## TiZrTaNbS8 (space group P2/m)
LDA results
density of states within about 0.4 eV of the Fermi level: 0.404 states/eV per atom

## LaLu3O6 (space group P3m1)
PBEsol results
hole mass (harmonic mean over directions): 1.223 m_e